With r2SCAN meta-GGA, we obtain for orthorhombic Hf2 O8 Ti1 V1 [Imm2, orthorhombic] a highest spin moment of any atom of 0.985 Bohr magnetons. Calculations on a (11-20) slab of As1 Hg1 P1 (approximately 9 Å thick, indexed in the ordered unit cell, with N on the outermost P sites) with r2SCAN meta-GGA yield an EA of 4.5 eV. Calculations on a neutral Cu vacancy (site 1 of 5) in tetragonal Al1 Cu5 Ti6 [P4mm, tetragonal] (48 atoms per supercell, pure elements as reference) with N12 (remark: doubtful: it includes the strain energy of another functional's geometry) yield a defect formation enthalpy ΔHf of 1.2 eV. With BEEF-vdW, we obtain for a (110) slab of Au2 La1 (thickness ~8 Å, Cu replacing the outermost Au atoms) a work function of 3.5 eV. Calculations on orthorhombic Fe1 Pt1 Sn6 Sr2 [Amm2, orthorhombic] with r2SCAN meta-GGA yield a DOS near EF (about ±0.4 eV) of 0.490 states/eV per atom. Calculations on Zr2TaRh [P4/mmm] with r2SCAN+rVV10 yield a calculated E_gap of 0.0 eV. With r2SCAN+D3(BJ)-ATM, we obtain for a nanosheet of rhombohedral cadmium iodide (CdI2) [R-3m, rhombohedral] (3-layer) an EA of 3.8 eV. Calculations on substitutional W on the Nb site in orthorhombic Nb1 Pd2 [Immm, orthorhombic] (x_W = 11.1%) with r2SCAN meta-GGA yield a DOS near EF (about ±0.4 eV) of 0.591 states/eV per atom. Calculations on As substituting for Co in fluorite-type CoSi2 [Fm-3m] (1 in 8) with DFT (PBEsol) yield a DOS near EF (about ±0.4 eV) of 0.241 states/eV per atom. Calculations on trigonal As2 Ca1 Cu2 [P-3m1, trigonal] with HSE06 hybrid DFT (remark: doubtful: it includes the strain energy of another functional's geometry) yield a ΔHf of -0.4 eV per atom. Calculations on a neutral Ga vacancy (site 1 of 2) in Ga4Al3As7 [C2] (56-atom cell) with r2SCAN meta-GGA yield an average outward breathing displacement of the defect's nearest neighbours of -0.186 Å and a maximum host-atom displacement of 0.194 Å. Calculations on the (100) face of tetragonal Ba1 Bi2 Zn2 [I4/mmm, tetragonal] (5.0 Å slab) with DFT (PBEsol) yield a DOS near EF (about ±0.2 eV) of 0.571 states/eV per atom. With r2SCAN meta-GGA, we obtain for orthorhombic In3 Ni2 Sb1 [Fmm2, orthorhombic] an a-axis lattice constant of 5.465 Å, a unit-cell parameter b of 8.841 Å, a c of 9.206 Å, a density ρ of 8.715 g cm⁻³, an average nearest-neighbor distance of 2.723 Å and an avg. distance from Sb to its 15 NNs of 3.168 Å. Calculations on the (010) face of orthorhombic Al5 As1 P1 Sb3 [Imm2, orthorhombic] (4.2 Å slab) with DFT-LDA yield an EA of 4.0 eV. With HSE06 hybrid DFT, we obtain for a neutral Ba vacancy in monoclinic Ba1 Np1 O8 P2 [C2/c, monoclinic] (48-atom supercell) a calculated widest gap in the density of states around EF of 1.004 eV, a calculated E_gap (HOMO-LUMO) of 1.004 eV, a total spin moment ms of the cell of 10 Bohr magnetons and a highest spin moment of any atom of 2.585 Bohr magnetons. Calculations on a neutral Br vacancy (next to 3 V) in a sheet of Br6 Cd1 V2 (27-atom supercell) with DFT (PBEsol) (remark: not the ground state) yield a calculated widest gap in the density of states around EF of 0.850 eV and a calculated E_gap (HOMO-LUMO) of 0.850 eV. Calculations on substitutional Mn on the Sb site (site 4 of 4) in rhombohedral Sb4 Te3 [R-3m, rhombohedral] (x_Mn = 12.5%) with r2SCAN+rVV10 yield an a-axis lattice constant of 4.234 Å, a c of 83.32 Å, a mean dopant-site bond length (CN = 6) of 2.889 Å and a change in cell volume per atom of -4.555 %. Calculations on substitutional K on the La site (13-fold site) in orthorhombic Ag1 La2 Mg4 Rh1 [Amm2, orthorhombic] (sublattice concentration 1/8) with PET-OMat-S (machine-learned potential) yield a substitution energy E_sub of 1.3 eV. Calculations on the (100) face of orthorhombic Pt1 Si2 Ti1 [Pmn2_1, orthorhombic] (10.0 Å slab) with HISS+SOC yield a calculated E_gap of 0.0 eV. Calculations on the (110) surface of AgCu9 [P4/mmm] (7.3 Å film) with DFT-LDA (remark: doubtful: it includes the strain energy of another functional's geometry) yield a γ_surf of 2.1 J/m². Experimentally, Al2Si2O7 (phase not stated) has a formation enthalpy of -767.5 kcal/mol (298 K). With MACE-MPA-0+D3(BJ) (machine-learned potential), we obtain for Al2Si2O7 [C2/m] a ΔHf of -3.1 eV per atom. Calculations on GaAl2B2As5 [R3m] with r2SCAN meta-GGA yield a V/N of 19 Å³ per atom. With r2SCAN+D3(BJ), we obtain for a neutral Ge vacancy in YRhGe [Pnma] (24-atom cell) a DOS near EF (about ±0.4 eV) of 0.531 states/eV per atom. With DFT (PBEsol), we obtain for KAgCO3 [Ibca] a ΔHf of -1.4 eV per atom. With DFT (PBEsol), we obtain for the (010) surface of Hg3S2Se [Cc] (19.0 Å film) an EA of 5.3 eV. Calculations on tetragonal Fe1 Ga5 Ta1 [P4/mmm, tetragonal] with DFT (PBEsol) yield a V/N of 15 Å³ per atom. Calculations on tetragonal Mo3 Pt2 W3 [P-4m2, tetragonal] with DFT (PBEsol) yield a DOS near EF (about ±0.4 eV) of 0.802 states/eV per atom. Calculations on a neutral La vacancy (20-fold site) in rhombohedral Al7 La3 Mg2 [R-3m, rhombohedral] (48 atoms per supercell, pure elements as reference) with r2SCAN meta-GGA yield a defect formation enthalpy ΔHf of 2.2 eV. Calculations on Pt substituting for Rh in B2 RhAl [Pm-3m] (1 in 16) with BEEF-vdW yield a substitution energy E_sub of 0.5 eV. With DFT (PBEsol), we obtain for the (010) surface of HfZrCoSi2 [C2/m] (5.8 Å film) a calculated E_gap of 0.0 eV. Calculations on the (0001) face of rhombohedral O3 Sc1 V1 [R-3, rhombohedral] (9.3 Å slab) with PBEsol+SOC (remark: doubtful: it includes the strain energy of another functional's geometry) yield a γ_surf of 1.1 J/m². Calculations on orthorhombic Ca1 Se6 Sn4 [Cmm2, orthorhombic] with DFT (PBEsol) yield an a-axis lattice constant of 5.810 Å, a unit-cell parameter b of 17.55 Å, a c of 5.775 Å, a density ρ of 5.575 g cm⁻³, an average nearest-neighbor distance of 2.811 Å and a shortest interatomic contact of 2.702 Å.